{"formula": "(111)-oriented germanium in which every top surface atom carries one H atom", "case": "etch step (*Ge)SiH(OH)2 + HF(g) → *GeH + SiHF(OH)2(g) (HF breaking the last Si-Ge back bond), 1.25 nm² surface cell", "xc": "r²SCAN+rVV10", "remark": "its k-points omit Γ, so the gap may be too wide", "lowest unoccupied level of the slab (after the step, with any gaseous product gone, relative to vacuum) [eV]": -3.21}
{"formula": "otherwise H-passivated 4H-SiC (112̄0) surface", "case": "reaction SiH2Cl* + H* → SiH2* + HCl(g) (elimination from an adsorbed fragment; the group's Cl leaves with the other site's H) at two bonded surface atoms (Si-SiH2Cl and C-H), 1.07 nm² supercell", "xc": "r²SCAN+rVV10", "remark": "its k-points omit Γ, so the gap may be too wide; the reference surface relaxed to a lower form", "lowest unoccupied level of the slab (after the step, with any gaseous product gone, relative to vacuum) [eV]": -1.92}